DFT results

Rb₂MgBr₄ (I4/mmm); r2SCAN+rVV10; B0: 21 GPa
NbO(AsO₄) (P4/nmm); r2SCAN; B0: 101 GPa
La5IrPb2 (Pbam); r2SCAN+rVV10; B0: 48 GPa
Ba₂AgInO₄ (P4/mmm); r2SCAN; B0: 88 GPa
ScIn₃S₆ (I4₁/amd); r2SCAN+rVV10; B0: 60 GPa
Ca₇Sn₁₆NbO₃₂ (Cm); r2SCAN; B0: 76 GPa
Cu₈Si (Cmcm); r2SCAN; B0: 166 GPa
Co4Cd (I4/m); r2SCAN; B0: 152 GPa
Ca₃Ni₄Sn₄ (I4̄3m); r2SCAN; B0: 80 GPa
Ni₂Co₃O₈ (C2/m); r2SCAN; B0: 183 GPa
ScP₃O₉ (Cc); r2SCAN; B0: 47 GPa
CaZnF4 (I41/a); r2SCAN; B0: 78 GPa